Simulation summary

## Na₂LiRhH₆ in #225, neutral vacancy on the sodium sublattice, 40-atom supercell
r2SCAN results
mean outward relaxation of the nearest neighbours around the defect: 0.158 Å
largest displacement magnitude among host-lattice atoms: 0.242 Å

## quadruple perovskite CaCu₃Mn₄O₁₂ in #204, neutral calcium antisite on the copper site, 40-atom supercell
r2SCAN results
remark: doubtful
mean outward relaxation of the nearest neighbours around the defect: 0.227 Å
largest displacement magnitude among host-lattice atoms: 0.231 Å

## Zr₂NbAu in #123, neutral vacancy on the niobium sublattice, 32-atom supercell
r2SCAN results
mean outward relaxation of the nearest neighbours around the defect: -0.097 Å
largest displacement magnitude among host-lattice atoms: 0.097 Å

## ordered ZnS₀.₂Se₀.₆Te₀.₂ in #1, neutral tellurium antisite on the zinc site (next to 2 S, 1 Se and 1 Te), 30-atom supercell
r2SCAN results
mean outward relaxation of the nearest neighbours around the defect: 0.269 Å
largest displacement magnitude among host-lattice atoms: 0.442 Å

## HfCu₄Al in #216, neutral copper antisite on the hafnium site, 48-atom supercell
r2SCAN results
mean outward relaxation of the nearest neighbours around the defect: -0.068 Å
largest displacement magnitude among host-lattice atoms: 0.241 Å

## ordered Ga₁.₅Al₁.₅N₂As in #156, neutral vacancy on the arsenic sublattice (next to 3 Al and 1 Ga), 36-atom supercell
r2SCAN results
mean outward relaxation of the nearest neighbours around the defect: -0.380 Å
largest displacement magnitude among host-lattice atoms: 0.452 Å

## Hf₂CoAl₈ in #123, neutral vacancy on the aluminum sublattice (site 1 of 3), 33-atom supercell
r2SCAN results
mean outward relaxation of the nearest neighbours around the defect: -0.019 Å
largest displacement magnitude among host-lattice atoms: 0.056 Å

## Ca2Ir4ZnGa3 in P-4m2, neutral Ir-on-Zn antisite, 40-atom cell
r2SCAN results
mean outward relaxation of the nearest neighbours around the defect: 0.013 Å
largest displacement magnitude among host-lattice atoms: 0.032 Å

## FePtNi in #99, neutral iron antisite on the platinum site (next to 5 Ni and 8 Pt), 24-atom supercell
r2SCAN results
mean outward relaxation of the nearest neighbours around the defect: -0.038 Å
largest displacement magnitude among host-lattice atoms: 0.143 Å

## Mn₃Pd₁₂Sb in #123, neutral manganese antisite on the palladium site (site 5 of 5), 32-atom supercell
r2SCAN results
mean outward relaxation of the nearest neighbours around the defect: 0.009 Å
largest displacement magnitude among host-lattice atoms: 0.157 Å

## TiCuAl in #107, neutral vacancy on the copper sublattice, 27-atom supercell
r2SCAN results
mean outward relaxation of the nearest neighbours around the defect: -0.003 Å
largest displacement magnitude among host-lattice atoms: 0.086 Å

## Ga₇P₂Sb₅ in #8, neutral antimony antisite on the phosphorus site (site 1 of 2), 42-atom supercell
r2SCAN results
mean outward relaxation of the nearest neighbours around the defect: 0.199 Å
largest displacement magnitude among host-lattice atoms: 0.222 Å